Computed values

1. Ta₄GeSi₇ (Pmm2): DFT (LDA) density of states within about 0.4 eV of the Fermi level 0.285 states/eV per atom
2. Al3BN2P2 (Cm), on the lattice of Al3BN2As2: PET-OMat-S (machine-learned potential) (remark: without LO-TO splitting) highest zone-center phonon 710 cm-1